Calculated properties

r²SCAN+rVV10 with HSE06 band edges predicts that cubic GeTe(111)/cubic Mg$_2$Sn(111) has a valence-band offset (GeTe minus Mg$_2$Sn) of 0.15 eV and a conduction-band offset (GeTe minus Mg$_2$Sn) of 0.39 eV.